First-principles data

Compound & Symmetry & Method & Calculated minimum vertical band gap in the presence of SOC [eV] \\
\hline
CaTe3O8 & C2/c & DFT-r2SCAN & 2.96 \\
TiTeSe₄ & C2/m & r2SCAN+rVV10 & 0.25 \\
silver cadmium tin sulfide (Ag₂CdSnS₄) & Pc & r2SCAN+rVV10 & 0.87 \\
palladium tin sulfide (PdSnS₄) & C2/m & r2SCAN+rVV10 & 1.19 \\
ordered ZnTe₀.₂₅Se₀.₇₅ & P-43m & r2SCAN+rVV10 & 1.40 \\
In(TeO3)Br & P21/c & r2SCAN+rVV10 & 3.39 \\
Sb2TeSe2 & R3m & r2SCAN+rVV10 & 0.22 \\
Sr6CaSn(BO3)6 & R-3 & DFT-r2SCAN & 4.82 \\